{"compound": "Bi3 Se2 Te1", "space_group": "#164", "method": "Boltzmann equation in r²SCAN+rVV10", "remark": "without scattering by electrons; metallic, and in good metals electrons carry most of the heat; the lattice part leaves out scattering by electrons, so may be too high", "ratio of largest to smallest principal lattice thermal conductivity at 300 K from the phonon Boltzmann equation at the r²SCAN level": 4.82, "smallest principal value of the lattice thermal conductivity tensor at 300 K from r²SCAN with van der Waals interactions [W/(m·K)]": 0.381, "lattice thermal conductivity (κ_xx + κ_yy + κ_zz)/3 at 300 K (r2SCAN, BTE) [W/(m·K)]": 1.35}
{"compound": "Al2 Sn1 Te1", "space_group": "#122", "system": "temperature: 300, mass of: Al, mass: 69.7", "method": "Boltzmann equation in r²SCAN, with Al's mass set to 69.7", "share of κ_lat due to interband phonon tunnelling at 300 K (r2SCAN, Boltzmann equation, mass substitution on one element) [%]": 1.08, "four-phonon contribution to the total scattering rate of heat-carrying phonons at 300 K with one element's mass modified (BTE, r2SCAN) [%]": 12.0, "mean free path Λ_50 at which the normalized cumulative κ_lat reaches 0.5 (r²SCAN BTE, one element's mass modified, T = 300 K) [nm]": 175.8, "lattice thermal conductivity along the a axis at 300 K from the Boltzmann transport equation in r2SCAN with the atomic mass of one element changed [W/(m·K)]": 12.36, "κ_l,b (300 K, BTE, r2SCAN, mass substitution on one element) [W/(m·K)]": 12.36, "phonon thermal conductivity in the c direction at 300 K from the BTE with r2SCAN force constants and one element assigned a different mass [W/(m·K)]": 11.06}